Calculated properties

hexagonal lithium borohydride (space group P6₃mc) by r2SCAN => distance to the next valence band 0.00 eV
trigonal HgPdTeO₆ (space group P3̄1c) by r2SCAN => distance to the next valence band 0.00 eV
trigonal Ac₂O₂Se (space group P3̄m1) by r2SCAN => distance to the next valence band 0.00 eV
monoclinic Na₂MgPt₂O₆ (space group C2/m) by r2SCAN => distance to the next valence band 0.07 eV
trigonal SmYGeI₂ (space group P3m1) by r²SCAN+rVV10 => distance to the next valence band 0.00 eV
tetragonal ZrTi₂Ni₄Sb₄ (space group I4̄2m) by r2SCAN => distance to the next valence band 0.00 eV
monoclinic CsAg₂Sc₃Se₆ (space group C2/m) by r²SCAN+rVV10 => distance to the next valence band 0.01 eV
SrGe(PO4)2 (space group C2/m) by r2SCAN => distance to the next valence band 0.14 eV
tetragonal Ba₂AtBr₃ (space group P4̄m2) by r²SCAN+rVV10 => distance to the next valence band 0.00 eV
trigonal Ca₃Rh₂H₁₂ (space group P3̄m1) by r2SCAN => distance to the next valence band 0.00 eV
monoclinic LaAcCrN₄ (space group P2₁/m) by r2SCAN => distance to the next valence band 0.00 eV
edenharterite (TlPbAs₃S₆) by r2SCAN => distance to the next valence band 0.00 eV
rhombohedral Rb₃Y₃HfS₈ (space group R3̄m) by r²SCAN+rVV10 => distance to the next valence band 0.00 eV
monoclinic Cs₂Mg₂S₃ (space group C2/m) by r²SCAN+rVV10 => distance to the next valence band 0.35 eV
triclinic C₃₂H₃₆N₈O₂Tl₂ (space group P1̄) by r²SCAN+rVV10 => distance to the next valence band 0.00 eV
rhombohedral yttrium borate (space group R3̄c) by r2SCAN => distance to the next valence band 0.18 eV